Calculated properties

Q: What does PET-OMat-S (machine-learned potential) give for CaZrSO6 [#149]?
A: The min. optical phonon freq. at Γ (imag. as negative) is 55.28 1/cm.

Task: estimate the PET-OMat-S (machine-learned potential) result for CrCo3S4 (chromium cobalt sulfide) [#215].
Answer: min. optical phonon freq. at Γ (imag. as negative) 121.4 1/cm